Simulation summary

According to HSEsol, Al2ZnSnN4 (Pm) has a calculated band gap of 2.0 eV. According to r2SCAN, ordered Mg0.75Cd0.25O (P-43m) (in the unit cell of Mg3ZnO4) has a calculated band gap of 2.9 eV.